Simulation summary

When PbI2 (P63/mmc) (carriers: holes) is calculated with PBEsol, with HSE06's band energies, the acoustic phonons' share of the holes' resistance, to the nearest 5% is 5 % and the holes' density-of-states mass on HSE06's bands is 1.11 mₑ.